amorphous indium-gallium oxide (1:1 In:Ga), Ga atom (with a share of the trapped electrons; neighbours O at 1.86, 1.89 and 1.95 Å; nearest metal In at 2.95 Å; 1.62 Å from the defect) at an O vacancy (charge 0; the missing O was bonded to 2 In and 1 Ga; nearest metals Ga at 1.6 Å, In at 2.0 Å, In at 2.3 Å, In at 3.6 Å and In at 3.7 Å) / LAK on r2SCAN geometries (remark: such values missed their lab check; a learned potential made the glass) / quadrupole coupling C_Q of ⁷¹Ga: -17.9 MHz / field-gradient asymmetry η: 0.64